Simulation summary

Mn3AlTe6 in P1 was studied in PBEsol, where its D(E) averaged from about 0.4 eV below to about 0.4 eV above EF equals 0.633 states/eV per atom, its electron spin polarization in an energy window around EF equals -14.27 % and its max. atomic spin moment ms equals 3.478 μB.
Cu1 La3 in Pnma was studied in r2SCAN, where its D(E) averaged from about 0.4 eV below to about 0.4 eV above EF equals 1.174 states/eV per atom.
Gd2Co2BC3 in P1 was studied in r2SCAN (remark: doubtful), where its D(E) averaged from about 0.4 eV below to about 0.4 eV above EF equals 0.366 states/eV per atom, its electron spin polarization in an energy window around EF equals 32.80 %, its max. atomic spin moment ms equals 7.045 μB and its GdCoC2–GdCoB2 mixing energy (Cc endmembers as reference) equals -13.31 meV per atom.
Within PBEsol, Si-site Ga (Ga_Si) (site 2 of 3) in C2 Si1 V1 in P3m1 (1 in 12) is found to have a D(E) averaged from about 0.4 eV below to about 0.4 eV above EF of 0.385 states/eV per atom.